First-principles data

boron nitride (F-43m), Mg substitutional on B complexed with a Si substitutional on B, charge +1, spin 1/2, about Cs symmetry, nucleus: Mg with 4 N at 1.82 to 1.85 Å, part of the defect, 1.84 Å from the atom with the most spin
functional: DD-PBE0 on HSE06 geometries
C_Q(²⁵Mg): 12.8 MHz
N↑ − N↓ in the atom's Voronoi cell: 0.030 electrons